Calculated properties

β-Ga$_2$O$_3$ (C2/m), lithium substituting for gallium (LiGa), -2 charge state, on the gallium site with 6 oxygen neighbors between 1.94 and 2.07 Å by r²SCAN => average Bader charge of 2 Ga atoms 3.2 Å from the defect center 1.89 e, average Bader charge of 2 Ga atoms 3.3 Å from the defect center 1.89 e
bare NiAl(110), Ga atom (bonded to 3 Cl, and to Ni of the surface) of intact adsorbed GaCl3, coverage 1.08 per nm² by r²SCAN on r²SCAN+rVV10 geometries (remark: at best metastable, as a reacted form is lower) => initial-state Bader charge of Ga (no core hole) 1.11 e, final-state Bader charge of Ga, including the core-hole charge 1.15 e, increase in the adsorbate's Bader electron population with the core hole (an overestimate of the charge transfer) 0.86